Computed values

When Pd5AuCu2 (I4/mmm) is calculated with DFT (r2SCAN), the a-axis lattice constant is 5.452 Å, the unit-cell parameter c is 7.790 Å, the calculated density is 12.28 g/cm³ and the average nearest-neighbor distance is 2.726 Å.